{"compound": "Y4Ir4Ga", "space_group": "C2/m", "method": "DFT-r2SCAN", "Drude plasma energy ħΩ_p [eV]": 2.76, "root-mean-square Fermi velocity [×10⁵ m/s]": 3.50, "resistivity–mean free path product (ρλ) [×10⁻¹⁶ Ω m²]": 25.3, "lowest plasma frequency ωp [eV]": 1.93, "maximum plasma frequency [eV]": 3.51, "resistivity–mean free path product along the best axis [×10⁻¹⁶ Ω m²]": 17.1}
{"compound": "YbCuGa3", "space_group": "C2/m", "method": "DFT-r2SCAN", "number of 4s electrons per gallium atom in filled states": 1.0, "centre of gravity of the occupied Ga 4s states with respect to the Fermi energy [eV]": -6.60, "number of 4p electrons per gallium atom in filled states": 2.2, "centre of gravity of the occupied Ga 4p states with respect to the Fermi energy [eV]": -3.44}
{"compound": "LaRh2Bi2", "space_group": "P2_1/m", "method": "DFT-r2SCAN", "computed band gap Eg [eV]": 0.00}
{"compound": "rock-salt KH", "method": "DFT-r2SCAN", "average Bader volume of K [Å³]": 24.1, "average Bader volume of H [Å³]": 21.1}